{"compound": "Nb2HfTaC2N2", "space_group": "C2/m", "method": "HSE06", "theoretical bandgap [eV]": 0.00}